{"compound": "(2×1)-reconstructed Si0.5Ge0.5(100) with each dimer atom capped by a single H", "system": "C atom (in C2H6In; bonded to 3 H and In; one of 2 alike) of the adsorbed product of the step Si-H* + InMe3 → Si-InMe2* + CH4, surface concentration Γ = 0.82 nm⁻²", "method": "HSE06 ΔSCF on r2SCAN+rVV10 geometries", "remark": "its lab check passed, but had no case like this; one random arrangement of the alloy; the product may have lower forms", "core-level C 1s binding energy (from the vacuum level of the adsorbate-free surface, calibrated to one measured line) [eV]": 288.17}
{"compound": "amorphous Ta2O5 bearing 4.7 OH groups per square nanometer", "system": "C atom (bonded to 3 H and O) of intact adsorbed MeOH, surface concentration Γ = 0.79 nm⁻²", "method": "r2SCAN ΔSCF on r2SCAN+rVV10 geometries", "remark": "its lab check passed, but had no case like this; one small patch, and a learned potential made the glass; the surface is metastable, as it has a lower form", "core-level C 1s binding energy (from the vacuum level of the adsorbate-free surface, calibrated to one measured line) [eV]": 291.62}
{"compound": "adsorbate-free Si(100) with buckled Si-Si dimers in a p(2×2) arrangement", "system": "C atom (bonded to 3 H and C; one of 4 alike) of intact adsorbed SiH2(NEt2)2, surface concentration Γ = 0.42 nm⁻²", "method": "HSE06 ΔSCF on r2SCAN+rVV10 geometries", "remark": "its lab check passed, but had no case like this; partly dissociated, with a bond stretched by over 18%; at best metastable, as a reacted form is lower", "core-level C 1s binding energy (from the vacuum level of the adsorbate-free surface, calibrated to one measured line) [eV]": 290.07}
{"compound": "α-cristobalite SiO2 (101) with a trimethylsiloxy grafting density of 2.4 nm⁻² and a surface OH density of 2.4 nm⁻²", "system": "C atom (in a molecule with no bond to the surface; bonded to 2 H, C and Si) of intact adsorbed (3-aminopropyl)triethoxysilane, surface concentration Γ = 0.61 nm⁻²", "method": "PBEsol ΔSCF on r2SCAN+rVV10 geometries", "remark": "its lab check passed, but had no case like this; one of several forms of this termination", "core-level C 1s binding energy (from the vacuum level of the adsorbate-free surface, calibrated to one measured line) [eV]": 289.07}
{"compound": "bare (110)-oriented molybdenum surface", "system": "C atom (bonded to O and Cr; one of 3 alike) of intact adsorbed Cr(CO)6, surface concentration Γ = 0.89 nm⁻²", "method": "r2SCAN ΔSCF on r2SCAN+rVV10 geometries", "remark": "its lab check passed, but had no case like this", "core-level C 1s binding energy (from the Fermi level, calibrated to one measured line) [eV]": 286.11}
{"compound": "Ru(0001) with 1 ML of H in fcc sites", "system": "C atom (bonded to 3 H and Al; one of 2 alike) of intact adsorbed AlHMe2, surface concentration Γ = 0.99 nm⁻²", "method": "RPBE ΔSCF on r2SCAN+rVV10 geometries", "remark": "its lab check passed, but had no case like this; a bond of the surface opens", "core-level C 1s binding energy (from the Fermi level, calibrated to one measured line) [eV]": 282.89}
{"compound": "bare monoclinic HfO2(-111)", "system": "C atom (in C8H24N4Ta; bonded to 3 H and N; one of 8 alike) of the adsorbed product of the step Ta(NMe2)5 → Ta(NMe2)4* + NMe2*, coverage 0.76 per nm²", "method": "PBEsol ΔSCF on r2SCAN+rVV10 geometries", "remark": "its lab check passed, but had no case like this; the product may have lower forms", "core-level C 1s binding energy (from the vacuum level of the adsorbate-free surface, calibrated to one measured line) [eV]": 290.85}
{"compound": "bare (110)-oriented tungsten surface", "system": "C atom (bonded to 2 H, C and Si) of intact adsorbed Si(nPr)Cl3, surface concentration Γ = 0.88 nm⁻²", "method": "PBEsol ΔSCF on r2SCAN+rVV10 geometries", "remark": "its lab check passed, but had no case like this; at best metastable, as a reacted form is lower", "core-level C 1s binding energy (from the Fermi level, calibrated to one measured line) [eV]": 284.70}
{"compound": "bare monoclinic-phase ZrO2 (-111) substrate", "system": "C atom (bonded to 3 H and C; 2.3 Å above the adsorbate-free surface's top heavy atom) of intact adsorbed AlEt3, surface concentration Γ = 0.75 nm⁻²", "method": "HSE06 ΔSCF on r2SCAN+rVV10 geometries", "remark": "its lab check passed, but had no case like this", "core-level C 1s binding energy (from the vacuum level of the adsorbate-free surface, calibrated to one measured line) [eV]": 289.22}
{"compound": "bare β-Si3N4(0001)", "system": "C atom (bonded to 3 H and C; 3.5 Å above the adsorbate-free surface's top heavy atom; one of 3 alike) of intact adsorbed Si(OEt)4, coverage 0.67 per nm²", "method": "PBEsol ΔSCF on r2SCAN+rVV10 geometries", "remark": "its lab check passed, but had no case like this; the surface is metastable, as it has a lower form; partly dissociated, with a bond stretched by over 18%", "core-level C 1s binding energy (from the vacuum level of the adsorbate-free surface, calibrated to one measured line) [eV]": 290.80}
{"compound": "bare (111)-oriented aluminum surface", "system": "C atom (in CH3; bonded to 3 H, and to Al of the surface; one of 2 alike) of the adsorbed product of the step AlMe2* → AlMe* + Me* (earlier: AlMe3 monomer dissociates at its bond to Me), surface concentration Γ = 0.91 nm⁻²", "method": "RPBE ΔSCF on r2SCAN+rVV10 geometries", "remark": "its lab check passed, but had no case like this; the product may have lower forms", "core-level C 1s binding energy (from the Fermi level, calibrated to one measured line) [eV]": 283.16}
{"compound": "bare anatase-phase TiO2 (101) substrate", "system": "C atom (bonded to 3 H and Al; one of 2 alike) of intact adsorbed AlMe2(OiPr), surface concentration Γ = 0.86 nm⁻²", "method": "HSE06 ΔSCF on r2SCAN+rVV10 geometries", "remark": "its lab check passed, but had no case like this", "core-level C 1s binding energy (from the vacuum level of the adsorbate-free surface, calibrated to one measured line) [eV]": 288.49}
{"compound": "bare (111)-oriented platinum surface", "system": "C atom (in C9H15Pt; bonded to 3 H and Pt; 5.7 Å above the adsorbate-free surface's top heavy atom) of the adsorbed product of the step Pt(MeCp)Me3 → C9H15Pt* + H* (Pt(MeCp)Me3 dissociates at a C-H bond of the ring's methyl), surface concentration Γ = 0.94 nm⁻²", "method": "PBEsol ΔSCF on r2SCAN+rVV10 geometries", "remark": "its lab check passed, but had no case like this; the program warned about the relaxation's electronic state; the product may have lower forms; a charge-transfer final state, so the main line may lie higher", "core-level C 1s binding energy (from the Fermi level, calibrated to one measured line) [eV]": 283.86}
{"compound": "amorphous Al2O3 bearing 7.2 OH groups per square nanometer", "system": "C atom (bonded to 2 H and 2 C; C-C 1.52 to 1.53 Å) of intact adsorbed BuPO3H2, surface concentration Γ = 0.45 nm⁻²", "method": "PBEsol ΔSCF on r2SCAN+rVV10 geometries", "remark": "its lab check passed, but had no case like this; one small patch, and a learned potential made the glass; the surface is metastable, as it has a lower form", "core-level C 1s binding energy (from the vacuum level of the adsorbate-free surface, calibrated to one measured line) [eV]": 290.02}
{"compound": "bare Cu(111)", "system": "C atom (bonded to 2 H and 2 C; one of 2 alike) of intact adsorbed BuPO3H2, coverage 0.67 per nm²", "method": "RPBE ΔSCF on r2SCAN+rVV10 geometries", "remark": "its lab check passed, but had no case like this", "core-level C 1s binding energy (from the Fermi level, calibrated to one measured line) [eV]": 284.75}
{"compound": "distorted cubic TaN(100) without adsorbates", "system": "C atom (bonded to H, C and 2 Co) of intact adsorbed dicobalt hexacarbonyl tert-butylacetylene, surface concentration Γ = 0.65 nm⁻²", "method": "r2SCAN ΔSCF on r2SCAN+rVV10 geometries", "remark": "its lab check passed, but had no case like this; the thin slab distorts; the surface is metastable, as it has a lower form; a lower magnetic state wasn't used; partly dissociated, with a bond stretched by over 18%; the slab is probably too thin, so it may be 0.4 eV off", "core-level C 1s binding energy (from the Fermi level, calibrated to one measured line) [eV]": 283.60}
{"compound": "bare, unpassivated (10-10) GaN", "system": "C atom (bonded to H and 2 C; C-C 1.38 to 1.39 Å; one of 2 alike) of intact adsorbed pyridine, surface concentration Γ = 1.01 nm⁻²", "method": "PBEsol ΔSCF on r2SCAN+rVV10 geometries", "remark": "its lab check passed, but had no case like this; less sure, as electrons probably drifted into a level that the hole pulls down", "core-level C 1s binding energy (from the vacuum level of the adsorbate-free surface, calibrated to one measured line) [eV]": 291.06}
{"compound": "bare (010) face of beta-Ga2O3", "system": "C atom (bonded to 3 F and C; C-F 1.33 to 1.35 Å, C-C 1.55 Å) of intact adsorbed hexafluoroacetylacetone (enol), surface concentration Γ = 0.73 nm⁻²", "method": "HSE06 ΔSCF on r2SCAN+rVV10 geometries", "remark": "its lab check passed, but had no case like this; the surface is metastable, as it has a lower form; at best metastable, as a reacted form is lower; a bond of the surface opens", "core-level C 1s binding energy (from the vacuum level of the adsorbate-free surface, calibrated to one measured line) [eV]": 298.04}
{"compound": "bare, unpassivated (110) NiAl", "system": "C atom (bonded to 3 H and C) of intact adsorbed EtNH2, surface concentration Γ = 1.08 nm⁻²", "method": "RPBE ΔSCF on r2SCAN+rVV10 geometries", "remark": "its lab check passed, but had no case like this; the hole is probably overscreened in this small cell; a charge-transfer final state, so the main line may lie higher", "core-level C 1s binding energy (from the Fermi level, calibrated to one measured line) [eV]": 286.15}
{"compound": "hydroxylated (0001) slab of wurtzite ZnO (bridging OH: 5.6 nm⁻²)", "system": "C atom (bonded to 2 H, C and S) of intact adsorbed EtSH, surface concentration Γ = 0.92 nm⁻²", "method": "HSE06 ΔSCF on r2SCAN+rVV10 geometries", "remark": "its lab check passed, but had no case like this; the slab has an unscreened polarization field; the slab's own field lowers the top's lines by roughly 0.2 eV against the substrate's; at best metastable, as a reacted form is lower; a bond of the surface opens", "core-level C 1s binding energy (from the vacuum level of the adsorbate-free surface, calibrated to one measured line) [eV]": 289.50}
{"compound": "bare Co(0001)", "system": "C atom (bonded to 3 H and N; one of 2 alike) of intact adsorbed 1,3-dimethylimidazol-2-ylidene, coverage 1.19 per nm²", "method": "r2SCAN ΔSCF on r2SCAN+rVV10 geometries", "remark": "its lab check passed, but had no case like this; the hole is probably overscreened in this small cell", "core-level C 1s binding energy (from the Fermi level, calibrated to one measured line) [eV]": 285.98}
{"compound": "bare diamond(100), with symmetric dimers (2×1)", "system": "surface C atom (bonded to 3 C, and to C of the adsorbate; 0.1 Å above the adsorbate-free surface's top heavy atom) beside reacted Hf(NMe2)4 (split into C8H23HfN4 (on C) and H (on C)), coverage 0.99 per nm²", "method": "HSE06 ΔSCF on r2SCAN+rVV10 geometries", "remark": "its lab check passed, but had no case like this; other products may be lower", "core-level C 1s binding energy (from the vacuum level of the adsorbate-free surface, calibrated to one measured line) [eV]": 290.83, "core-level C 1s binding-energy shift (relative to the substrate's own line) [eV]": -0.17}
{"compound": "bare, unpassivated (001) surface of the C54 polymorph of TiSi2", "system": "C atom (bonded to O and Co, and to 2 Si and Ti of the surface; one of 4 alike) of intact adsorbed dicobalt hexacarbonyl tert-butylacetylene, surface concentration Γ = 0.64 nm⁻²", "method": "RPBE ΔSCF on r2SCAN+rVV10 geometries", "remark": "its lab check passed, but had no case like this; the thin slab distorts; the surface is metastable, as it has a lower form; partly dissociated, with a bond stretched by over 18%", "core-level C 1s binding energy (from the Fermi level, calibrated to one measured line) [eV]": 284.55}
{"compound": "bare (0001)-oriented titanium surface", "system": "C atom (in C4MoO4; bonded to O and Mo, and to 3 Ti of the surface; one of 3 alike) of reacted Mo(CO)6 (split into C4MoO4 (on Ti), C (on Ti), O (on Ti) and CO (on Ti)), surface concentration Γ = 0.84 nm⁻²", "method": "PBEsol ΔSCF on r2SCAN+rVV10 geometries", "remark": "its lab check passed, but had no case like this; other products may be lower", "core-level C 1s binding energy (from the Fermi level, calibrated to one measured line) [eV]": 284.28}